r²SCAN predicts that Ti at a Σ = 7 (321)[-111] symmetric tilt boundary in BCC Mo (substituting for Mo 3.6 Å from the boundary plane, one solute atom per 0.93 nm²) (remark: this method missed its lab check) has a segregation energy from substitutional solution in bulk molybdenum (negative when the solute is bound) of 0.11 eV.